Calculated properties

crystal	system	method	remark	¹⁷O quadrupole coupling constant (C_Q) [MHz]
amorphous InGaZnO4	O atom (bonded to 2 In and 1 Ga at 1.93 to 2.19 Å), defect-free, melt-quenched sample 4	HSE06 on r2SCAN geometries	such values missed their lab check; a learned potential made the glass	4.40